Simulation summary

formula, case, method, remark, Bader charge of Cl (ground state) [e], "Bader charge of Cl (with the core hole, counting its charge) [e]"
Si0.5Ge0.5(100)(2×1) surface with one chlorine atom bonded to each end of every dimer, "surface Cl atom (bonded to Si; 1.9 Å below the adsorbate-free surface's top heavy atom) beside intact adsorbed RuO4, areal coverage of 0.82 per square nanometer", r²SCAN on r²SCAN+rVV10 geometries, "one random arrangement of the alloy; at best metastable, as a reacted form is lower; a bond of the surface opens", -0.73, -0.09